First-principles data

Task: estimate the GGA-PBE result for ordered Cd0.5Hg0.5S0.5Se0.5 (11-20) (space group P3m1) (film thickness 8.4 Å).
Answer: electron affinity 4.33 eV